Simulation summary

When TlPb2BiO4 (P4mm) is calculated with HSE06 with spin-orbit coupling, the fraction of the CBM spin texture along a single axis (HSE06) is 50 %, the HSE06 spin-splitting energy ΔE at the CBM is 137 meV, the energy gap Eg from the HSE06 hybrid functional with spin–orbit interaction is 1.54 eV, the HSE06 spin-splitting energy ΔE at the VBM is 20 meV, the HSE06 Rashba coefficient αR at the CBM is 1.11 eV Å and the HSE06 overall share of conduction-band-edge spins along a single axis is 50 %.
We ran DFT-PBEsol on CsCl-type HgCa (Pm-3m) and found that its V/N is 26 Å^3/atom.
We ran DFT-r2SCAN on NiTm2As2 (P63/mmc) and found that its formation energy from the elements is -1.4 eV per atom.
When IrThC (P42/mmc) is calculated with DFT-PBE, the ρ is 13.16 g cm⁻³, the energy relative to competing phases is 128 meV/atom, the E_coh per atom is 7.70 eV per atom and the N(EF) is 0.38 per eV per atom.
We ran r2SCANh on Li3HgCd2Sb3 (I-4m2) and found that its magnetic moment per atom is 0.0 μB per atom.
We ran DFT-r2SCAN on Ga2Na2S3 (C2/m) and found that its formation energy from the elements is -1.1 eV per atom.
We ran r2SCAN, from the Fermi surface on Al2Pt5Y (I4/mmm) and found that its mean plasma frequency is 4.18 eV.
We ran r2SCAN+rVV10 on Rb2Zn3Te4 (C222) and found that its static relative permittivity is 11.
Experiment gives CsBr (Pm-3m) a formation enthalpy of -94.3 kcal/mol (CsCl type, 298 K). We ran r2SCAN+rVV10 on CsCl-type CsBr (Pm-3m) and found that its formation energy from the elements is -2.1 eV per atom.
When Rh6YAs4 (P-6m2) is calculated with r2SCAN with spin-orbit coupling, the r2SCAN average energy separation of spin-split bands at the Fermi level is 26 meV.
We ran a fit to the RPA's screening (on r2SCAN's bands) on chalcopyrite cadmium silicon arsenide (I-42d) and found that its inverse screening length is 1.20 Å⁻¹.
When BiPbNaSe3 (Pm) is calculated with r2SCAN+rVV10, the formation energy from the elements is -0.8 eV per atom.